First-principles data

[SevenNet-l3i5 (machine-learned potential)] Zr2Ir3In2 in R-3m (remark: without LO-TO splitting): highest phonon wavenumber at q = 0 (without LO–TO splitting) = 183 cm^-1
[PBEsol] PdCo4Fe in #156, on the lattice of FeCo4Ni (remark: without LO-TO splitting): highest phonon wavenumber at q = 0 (without LO–TO splitting) = 325 cm^-1